DFT results

AlGaN2 (000-1)–V3Rh interface by r2SCAN with HSE06 band edges (remark: this method failed its lab check) => barrier height ΦBn 2.05 eV, barrier height ΦBp 2.13 eV
InP (001)–ZrSi2 interface by r2SCAN with HSE06 band edges (remark: this method failed a lab check: a barrier's change between two contacts on one III–V crystal; this method failed a lab check: a barrier's change between two nitrides or other such compounds on Si or Ge) => barrier height ΦBn 0.29 eV, barrier height ΦBp 1.04 eV
orthorhombic Gd3NbO7 (100) covered by monoclinic NbSb2 (001) by r2SCAN+rVV10 with HSE06 band edges (remark: this method failed a lab check: a barrier's change between two metals on one substrate; 4f levels left out) => barrier height ΦBn 0.35 eV, barrier height ΦBp 3.91 eV
cubic CdTe (110) covered by hexagonal Sm (0001) by r2SCAN+rVV10 with HSE06 band edges (remark: this method failed a lab check: a barrier's change between two metals on one substrate; 4f levels left out) => barrier height ΦBn 0.15 eV, barrier height ΦBp 1.14 eV